Simulation summary

Formula & Symmetry & Method & Bulk modulus [GPa] \\
\hline
Cd₆S₂TeSe₃ & Cm & PBEsol & 52 \\